Computed values

an extra Na atom in amorphous LaAlO3, charge +1, mean over cells' lowest sites / r2SCAN meta-GGA (remark: a learned potential made the glass) / Bader charge of Na 0.85 e / net spin moment 0 μB